r²SCAN run on Cr₂Cu₅Ga₃ (C2/m, monoclinic) finished: maximum magnetic moment on an individual atom = 2.67 μ_B, saturation magnetisation μ_0M_s = 0.01 T, abs((N_↑ − N_↓)/(N_↑ + N_↓)) at EF = 6 %
r2SCAN+U run on Zn₃FeO₄ (P4̄m2, tetragonal) finished: maximum magnetic moment on an individual atom = 3.30 μ_B, saturation magnetisation μ_0M_s = 0.00 T, magnetic energy difference ΔE = E_other − EFM (lowest-energy other order) = -91 meV per magnetic atom
r²SCAN run on Heusler Fe₂TiAl finished: maximum magnetic moment on an individual atom = 0.79 μ_B, saturation magnetisation μ_0M_s = 0.23 T, abs((N_↑ − N_↓)/(N_↑ + N_↓)) at EF = 93 %, magnetic energy difference ΔE = E_other − EFM (lowest-energy other order) = 26 meV per magnetic atom [observed: Fe2TiAl (phase not stated): saturation moment per atom = 0.0275 μB (4.2 K)]
r²SCAN run on MoFe3Au3ZnSn (Immm) (remark: the magnetic order is undecided) finished: maximum magnetic moment on an individual atom = 2.95 μ_B, saturation magnetisation μ_0M_s = 0.62 T, abs((N_↑ − N_↓)/(N_↑ + N_↓)) at EF = 24 %, magnetic energy difference ΔE = E_other − EFM (lowest-energy other order) = 0.0 meV per magnetic atom
r²SCAN run on CoNi₄GeTe₂ (R3̄m, rhombohedral) finished: maximum magnetic moment on an individual atom = 1.46 μ_B, saturation magnetisation μ_0M_s = 0.00 T, abs((N_↑ − N_↓)/(N_↑ + N_↓)) at EF = 0.00 %, magnetic energy difference ΔE = E_other − EFM (lowest-energy other order) = -19 meV per magnetic atom
r²SCAN run on SrCr₄N₄ (I4/m, tetragonal) finished: maximum magnetic moment on an individual atom = 1.94 μ_B, saturation magnetisation μ_0M_s = 0.00 T, abs((N_↑ − N_↓)/(N_↑ + N_↓)) at EF = 0.00 %, magnetic energy difference ΔE = E_other − EFM (lowest-energy other order) = -186 meV per magnetic atom
r2SCAN+U run on In₂MoO₅ (P2₁/c, monoclinic) (remark: the magnetic order is undecided) finished: maximum magnetic moment on an individual atom = 1.12 μ_B, saturation magnetisation μ_0M_s = 0.24 T, magnetic energy difference ΔE = E_other − EFM (lowest-energy other order) = 0.0 meV per magnetic atom
r²SCAN run on FeCoAl₂ (P4/mmm, tetragonal) finished: maximum magnetic moment on an individual atom = 2.09 μ_B, saturation magnetisation μ_0M_s = 0.00 T, abs((N_↑ − N_↓)/(N_↑ + N_↓)) at EF = 0.00 %
r2SCAN+U run on Ru₂VO₅ (Cmcm, orthorhombic) finished: maximum magnetic moment on an individual atom = 1.40 μ_B, saturation magnetisation μ_0M_s = 0.00 T, abs((N_↑ − N_↓)/(N_↑ + N_↓)) at EF = 0.00 %, magnetic energy difference ΔE = E_other − EFM (lowest-energy other order) = -60 meV per magnetic atom
r²SCAN run on Ba₂V₂Se₅ (C2/m, monoclinic) finished: maximum magnetic moment on an individual atom = 1.81 μ_B, saturation magnetisation μ_0M_s = 0.00 T, magnetic energy difference ΔE = E_other − EFM (lowest-energy other order) = -15 meV per magnetic atom
r2SCAN+U run on Fe₂F₅ (P1̄, triclinic) finished: maximum magnetic moment on an individual atom = 4.05 μ_B, saturation magnetisation μ_0M_s = 0.00 T
r²SCAN run on YCrMoN4 (Cmcm) finished: maximum magnetic moment on an individual atom = 1.99 μ_B, saturation magnetisation μ_0M_s = 0.00 T, abs((N_↑ − N_↓)/(N_↑ + N_↓)) at EF = 0.00 %, magnetic energy difference ΔE = E_other − EFM (lowest-energy other order) = -10 meV per magnetic atom
r²SCAN run on ScZrMn₃Ga (P6₃mc, hexagonal) finished: maximum magnetic moment on an individual atom = 3.44 μ_B, saturation magnetisation μ_0M_s = 0.00 T, abs((N_↑ − N_↓)/(N_↑ + N_↓)) at EF = 0.00 %, magnetic energy difference ΔE = E_other − EFM (lowest-energy other order) = -8 meV per magnetic atom
r²SCAN run on TiTaMn₆ (Pmm2, orthorhombic) finished: maximum magnetic moment on an individual atom = 3.58 μ_B, saturation magnetisation μ_0M_s = 0.00 T, abs((N_↑ − N_↓)/(N_↑ + N_↓)) at EF = 0.00 %, magnetic energy difference ΔE = E_other − EFM (lowest-energy other order) = -35.1 meV per magnetic atom
r²SCAN run on Ba₄CaGe (R3̄m, rhombohedral) finished: maximum magnetic moment on an individual atom = 0.44 μ_B, saturation magnetisation μ_0M_s = 0.00 T, abs((N_↑ − N_↓)/(N_↑ + N_↓)) at EF = 0.00 %, magnetic energy difference ΔE = E_other − EFM (lowest-energy other order) = -67 meV per magnetic atom
r2SCAN+rVV10 run on Ag₂ZnCoS₃ (C2, monoclinic) finished: maximum magnetic moment on an individual atom = 2.27 μ_B, saturation magnetisation μ_0M_s = 0.00 T, magnetic energy difference ΔE = E_other − EFM (lowest-energy other order) = -108 meV per magnetic atom
r²SCAN run on FeCoRu₂As₈ (P2/m, monoclinic) finished: maximum magnetic moment on an individual atom = 0.97 μ_B, saturation magnetisation μ_0M_s = 0.00 T, abs((N_↑ − N_↓)/(N_↑ + N_↓)) at EF = 0.00 %, magnetic energy difference ΔE = E_other − EFM (lowest-energy other order) = -5 meV per magnetic atom
HSE06 run on CdFe₂Te₄ (I4̄, tetragonal) finished: maximum magnetic moment on an individual atom = 3.71 μ_B, saturation magnetisation μ_0M_s = 0.00 T
r²SCAN run on Al2V2O7 (P-1) (remark: the magnetic order is undecided) finished: maximum magnetic moment on an individual atom = 0.79 μ_B, saturation magnetisation μ_0M_s = 0.23 T, magnetic energy difference ΔE = E_other − EFM (lowest-energy other order) = -1 meV per magnetic atom
r²SCAN run on MnMoO₄ (I4₁md, tetragonal) finished: maximum magnetic moment on an individual atom = 3.44 μ_B, saturation magnetisation μ_0M_s = 0.91 T, abs((N_↑ − N_↓)/(N_↑ + N_↓)) at EF = 100 %, magnetic energy difference ΔE = E_other − EFM (lowest-energy other order) = 18 meV per magnetic atom
r²SCAN run on Cr (Im-3m) finished: maximum magnetic moment on an individual atom = 2.51 μ_B, saturation magnetisation μ_0M_s = 0.00 T, abs((N_↑ − N_↓)/(N_↑ + N_↓)) at EF = 0.00 %, magnetic energy difference ΔE = E_other − EFM (lowest-energy other order) = -260.3 meV per magnetic atom [observed: ordered moment = 0.4 μB (bcc, for Cr, approximate value)]
r²SCAN run on Cu₂IrO₅ (P2₁/c, monoclinic) (remark: the magnetic order is undecided) finished: maximum magnetic moment on an individual atom = 0.79 μ_B, saturation magnetisation μ_0M_s = 0.00 T, abs((N_↑ − N_↓)/(N_↑ + N_↓)) at EF = 0.00 %, magnetic energy difference ΔE = E_other − EFM (lowest-energy other order) = -34 meV per magnetic atom
r²SCAN run on Ba₄CoS₅ (Pnma, orthorhombic) finished: maximum magnetic moment on an individual atom = 2.35 μ_B, saturation magnetisation μ_0M_s = 0.00 T, magnetic energy difference ΔE = E_other − EFM (lowest-energy other order) = -24 meV per magnetic atom
r²SCAN run on LiCo2Rh (C2/m) finished: maximum magnetic moment on an individual atom = 2.10 μ_B, saturation magnetisation μ_0M_s = 1.02 T, abs((N_↑ − N_↓)/(N_↑ + N_↓)) at EF = 54 %, magnetic energy difference ΔE = E_other − EFM (lowest-energy other order) = 39 meV per magnetic atom
r2SCAN+rVV10 run on CsVSe₂ (I4₁22, tetragonal) (remark: the magnetic order is undecided) finished: maximum magnetic moment on an individual atom = 1.83 μ_B, saturation magnetisation μ_0M_s = 0.16 T, magnetic energy difference ΔE = E_other − EFM (lowest-energy other order) = 3 meV per magnetic atom
r²SCAN run on Hf₃Mn₂GaN (Fd3̄m, cubic) finished: maximum magnetic moment on an individual atom = 3.39 μ_B, saturation magnetisation μ_0M_s = 0.00 T, abs((N_↑ − N_↓)/(N_↑ + N_↓)) at EF = 0.00 %, magnetic energy difference ΔE = E_other − EFM (lowest-energy other order) = -76 meV per magnetic atom
r2SCAN+rVV10 run on La2VTe4 (P21/c) finished: maximum magnetic moment on an individual atom = 2.54 μ_B, saturation magnetisation μ_0M_s = 0.00 T, magnetic energy difference ΔE = E_other − EFM (lowest-energy other order) = -4 meV per magnetic atom
r²SCAN run on Sr₅CoP₄ (P4̄m2, tetragonal) finished: maximum magnetic moment on an individual atom = 2.06 μ_B, saturation magnetisation μ_0M_s = 0.00 T, magnetic energy difference ΔE = E_other − EFM (lowest-energy other order) = -121 meV per magnetic atom
r2SCAN+U run on LiCuFeAlO₄ (P3m1, trigonal) (remark: the magnetic order is undecided) finished: maximum magnetic moment on an individual atom = 3.96 μ_B, saturation magnetisation μ_0M_s = 0.76 T, magnetic energy difference ΔE = E_other − EFM (lowest-energy other order) = 0.0 meV per magnetic atom
HSE06 run on Li₄AgO₃ (Pmmm, orthorhombic) finished: maximum magnetic moment on an individual atom = 0.47 μ_B, saturation magnetisation μ_0M_s = 0.00 T, magnetic energy difference ΔE = E_other − EFM (lowest-energy other order) = -2 meV per magnetic atom
r²SCAN run on Ti2Se3 (R-3) finished: maximum magnetic moment on an individual atom = 0.76 μ_B, saturation magnetisation μ_0M_s = 0.00 T, magnetic energy difference ΔE = E_other − EFM (lowest-energy other order) = -12.8 meV per magnetic atom
r²SCAN run on La₂HfO₄ (P6₃/mmc, hexagonal) (remark: the magnetic order is undecided) finished: maximum magnetic moment on an individual atom = 0.05 μ_B, saturation magnetisation μ_0M_s = 0.04 T, abs((N_↑ − N_↓)/(N_↑ + N_↓)) at EF = 6 %